DFT results

[HSE06 on r2SCAN geometries] InGaZnO4 quenched into the amorphous state at 270 K ps⁻¹, Zn atom (with a share of the trapped electrons; neighbours O at 1.97, 2.26, 2.29 and 2.47 Å; nearest metal In at 2.60 Å; 1.82 Å from the defect) at an O vacancy (charge 0; the missing O was bonded to 2 In, 1 Ga and 1 Zn; nearest metals Zn at 1.8 Å, In at 1.9 Å, In at 2.7 Å, Ga at 3.3 Å and Ga at 3.5 Å) (remark: such values missed their lab check; a learned potential made the glass; includes a lasting rearrangement of the glass): QCC C_Q for Zn-67 = -22.3 MHz, ηQ = 0.48